Computed values

When an F atom (bonded to Hf; one of 4 alike) of gaseous hafnium tetrafluoride (HfF4) (molecule in isolation) is calculated with HSE06 ΔSCF on r²SCAN+rVV10 geometries (remark: its lab check passed, but lacked some of these elements), the F 1s core-electron binding energy (CEBE) relative to vacuum after calibration to a single measured line is 692.60 eV and the F 1s core-level shift (CLS) from the line of F bound to H in gas-phase HF is -1.71 eV. We ran LDA on r²SCAN+rVV10 geometries on the 180° domain wall on (11-20) in wurtzite ZnO (the armchair inversion boundary, at +1% biaxial strain across the polar axis) (remark: not checked against measurements) and found that its domain wall energy per unit area is 202.1 mJ/m² and its domain-wall migration barrier per unit area is 126.7 mJ/m². We ran ωB97M-V//ωB97X-D3(BJ) on the gas-phase abstraction Ru(chd)(CO)3 + CH3 → Ru(cyclo[CH2CHCHCHCHCH])(CO)3 + CH4 (chd: 1,3-cyclohexadiene) (remark: this method missed its lab check on activation energies) and found that its H(TS) − H(separated reactants) at 298 K on the doublet (S = 1/2) surface is 33.5 kJ/mol. When the surface reaction SiH2Cl2_ads → SiH2Cl_ads + Cl_ads on C54-type TiSi2(131) terminated by both Si and Ti atoms (axis convention a < b < c) is calculated with harmonic transition-state theory on RPBE//rev-vdW-DF2 (remark: it probably has a faster way to split), the log10(kf/s⁻¹) at 200 °C is 9.3, the log10(kf/s⁻¹) at 300 °C is 9.9, the log10(kf/s⁻¹) at 400 °C is 10.3, the base-10 logarithm of the per-site reverse rate constant in s⁻¹ at 300 °C and unit coverages is -0.9 and the log10 of the reactive sticking coefficient at 300 °C is -1.0. We ran r2SCAN on interstitial Al in diamond cubic Si [Fd-3m] (charge +1, Td symmetry) and found that its ⟨d(Al–Si)⟩ (defect Al, 4 neighbors, 64-site cell, 1 k-point) is 2.473 angstrom and its total spin magnetic moment is 0 Bohr magnetons. When one Pb atom on free-standing monolayer h-BN with a four-atom hole (one B and its three neighbours) is calculated with RPBE on r²SCAN+rVV10 geometries (remark: not checked against measurements; the path didn't fully converge; assumes that the spin changes freely), the cross-layer diffusion barrier starting at the landing site is 3.53 eV. We ran LAK on r²SCAN geometries on a Zn atom (neighbours O at 1.96, 1.97, 1.99 and 2.07 Å; H at 1.73 Å; nearest metal Zn at 2.93 Å; 1.73 Å from the defect) at interstitial H (charge 0; as H on metal; nearest metals Zn at 1.7 Å, Zn at 1.8 Å, Zn at 2.4 Å, Zn at 2.7 Å and Zn at 3.4 Å) in amorphous GaZnO_x (Ga/Zn = 1/5) (remark: a learned potential made the glass; the structure isn't a minimum in HSE06; the isotropic part lacks core polarization; this form is never the stable one in HSE06) and found that its a_iso(⁶⁷Zn) is -58.7 MHz, its ⁶⁷Zn HFC tensor principal value of least magnitude is -46.6 MHz, its intermediate-magnitude principal value of the ⁶⁷Zn hyperfine tensor is -48.5 MHz and its ⁶⁷Zn hyperfine principal value (largest in magnitude) is -80.9 MHz. When the V_O+H complex in a-InGaO with In:Ga = 1:5 (q = +1, H–Ga = 1.60 and 1.94 Å, nearest O at 2.30 Å from H) is calculated with r2SCAN (remark: a learned potential made the glass; this method's wavenumbers just missed their lab check), the highest H vibrational frequency in the harmonic approximation is 1803 cm^-1 and the Bader charge of the hydrogen atom is -0.48 e.